HfO2 covered by Ni3Lu; r2SCAN (remark: a learned potential made the glass; this method failed a lab check: effective work function on HfO₂); effective gate work function φm,eff: 3.759 eV
HfSiO4 covered by crystalline NbN, interfacial oxygen 7 nm⁻²; r2SCAN (remark: a learned potential made the glass; this method failed its lab check); effective gate work function φm,eff: 5.944 eV
Al2O3 covered by TlSi; r2SCAN (remark: a learned potential made the glass; this method failed a lab check: effective work function on HfO₂); effective gate work function φm,eff: 4.094 eV
Al2O3 covered by crystalline Ta3TiN4, interfacial oxygen 4.5 nm⁻²; r2SCAN (remark: a learned potential made the glass; this method failed its lab check); effective gate work function φm,eff: 4.595 eV
Al2O3 covered by Sn3Mo; r2SCAN (remark: a learned potential made the glass; this method failed a lab check: effective work function on HfO₂); effective gate work function φm,eff: 4.250 eV
largely disordered PdSc on amorphous HfSiO4; r2SCAN (remark: a learned potential made the glass; this method failed its lab check); effective gate work function φm,eff: 3.676 eV
crystalline Nb3Ta on amorphous HfSiO4 with 7 O/nm² between them; r2SCAN (remark: a learned potential made the glass; this method failed its lab check); effective gate work function φm,eff: 4.364 eV
ZrO2 covered by largely disordered Pb3Be, interfacial oxygen 7 nm⁻²; r2SCAN (remark: a learned potential made the glass; this method failed its lab check); effective gate work function φm,eff: 4.587 eV
SiO2 covered by MnTa; r2SCAN (remark: a learned potential made the glass); effective gate work function φm,eff: 4.117 eV; vacuum WF of the gate electrode with the dielectric removed: 3.992 eV
AuMo on amorphous Al2O3; r2SCAN (remark: a learned potential made the glass; this method failed a lab check: effective work function on HfO₂); effective gate work function φm,eff: 4.461 eV
Al2O3 covered by Al3Si; r2SCAN (remark: a learned potential made the glass; this method failed a lab check: effective work function on HfO₂); effective gate work function φm,eff: 3.623 eV
crystalline TaC on amorphous HfSiO4 with 2 O/nm² between them; r2SCAN (remark: a learned potential made the glass; this method failed its lab check); effective gate work function φm,eff: 5.038 eV